DFT results

Task: estimate the ωB97X-D3(BJ) result for gaseous AuO⁻ (singlet, anion of: gold monoxide).
Answer: Au Hirshfeld charge -0.33 e and O Hirshfeld charge -0.67 e

Task: estimate the ωB97X-D3(BJ) result for gaseous AuCl(PF3) (name: chloro(trifluorophosphine)gold).
Answer: Au Hirshfeld charge 0.21 e, Cl Hirshfeld charge -0.36 e and sum of Hirshfeld atomic charges over the PF₃ ligand 0.15 e